Computed values

* La2PtAl3 [No. 166]: DFT (PBEsol) softest optical mode frequency at q = 0 (negative if unstable) 82.13 cm^-1, ρ_ab (phonon-limited, 300 K) 34.28 μΩ·cm, phonon contribution to the c-axis resistivity at 300 K 28.51 μΩ·cm, λ 0.492, electron mean free path (EMFP) at 300 K 5.383 nm
* Al2BP3 [No. 156], +3% uniaxial strain along [0001]: r2SCAN meta-GGA softest optical mode frequency at q = 0 (negative if unstable) 106.0 cm^-1, orientation-averaged phonon thermal conductivity at 300 K 32.63 W/mK, κ_L perpendicular to c at 300 K 31.10 W/mK, lattice thermal conductivity parallel to c (300 K) 35.69 W/mK, direction-averaged lattice contribution to the thermal conductivity at 300 K with every element isotopically pure 32.77 W/mK
* Ga3Sb3Te4Se2 [No. 2]: r2SCAN meta-GGA softest optical mode frequency at q = 0 (negative if unstable) -61.94 cm^-1
* In3Al2P3As2 [No. 44]: r2SCAN meta-GGA softest optical mode frequency at q = 0 (negative if unstable) 48.92 cm^-1
* ordered InP0.6Sb0.4 [No. 44]: r2SCAN meta-GGA softest optical mode frequency at q = 0 (negative if unstable) 37.65 cm^-1, orientation-averaged phonon thermal conductivity at 300 K 11.91 W/mK, direction-averaged lattice contribution to the thermal conductivity at 300 K with every element isotopically pure 11.96 W/mK
* In4SeS3 [Cm], +0.5% biaxial strain in the (100) plane: rVV10 softest optical mode frequency at q = 0 (negative if unstable) 42.73 cm^-1
* Nb2Pt [No. 140]: DFT (PBEsol) softest optical mode frequency at q = 0 (negative if unstable) 89.87 cm^-1, ρ_ab (phonon-limited, 300 K) 63.54 μΩ·cm, phonon contribution to the c-axis resistivity at 300 K 51.91 μΩ·cm, λ 0.609, electron mean free path (EMFP) at 300 K 2.425 nm
* Y10PN [No. 10], +1% biaxial strain in the (001) plane: DFT (PBEsol) softest optical mode frequency at q = 0 (negative if unstable) 34.04 cm^-1